Computed values

Within DFT (PBEsol), HfCuGe2 (P4/nmm, No. 129) (r2SCAN structure) is found to have a product ρλ of resistivity and mean free path (constant mean free path, along a) of 12.1 ×10⁻¹⁶ Ω m², a product ρλ of resistivity and mean free path (constant mean free path, along c) of 20.4 ×10⁻¹⁶ Ω m² and a product ρλ of resistivity and mean free path (constant mean free path, from the conductivity's mean over directions) of 14.0 ×10⁻¹⁶ Ω m².

Within DFT (PBEsol), ThCr2Si2-type SrPd2Sb2 (r2SCAN structure) is found to have a product ρλ of resistivity and mean free path (constant mean free path, along a) of 18.7 ×10⁻¹⁶ Ω m², a product ρλ of resistivity and mean free path (constant mean free path, along c) of 11.5 ×10⁻¹⁶ Ω m² and a product ρλ of resistivity and mean free path (constant mean free path, from the conductivity's mean over directions) of 15.5 ×10⁻¹⁶ Ω m².

CaCu5 (P6/mmm) (r2SCAN structure) was studied in DFT (PBEsol), where its product ρλ of resistivity and mean free path (constant mean free path, along a) equals 11.9 ×10⁻¹⁶ Ω m², its product ρλ of resistivity and mean free path (constant mean free path, along c) equals 6.78 ×10⁻¹⁶ Ω m² and its product ρλ of resistivity and mean free path (constant mean free path, from the conductivity's mean over directions) equals 9.50 ×10⁻¹⁶ Ω m².

Within HSE06 hybrid DFT, Na2Au (I4/mcm, No. 140) (r2SCAN structure) is found to have a product ρλ of resistivity and mean free path (constant mean free path, along a) of 23.6 ×10⁻¹⁶ Ω m², a product ρλ of resistivity and mean free path (constant mean free path, along c) of 9.09 ×10⁻¹⁶ Ω m² and a product ρλ of resistivity and mean free path (constant mean free path, from the conductivity's mean over directions) of 15.4 ×10⁻¹⁶ Ω m².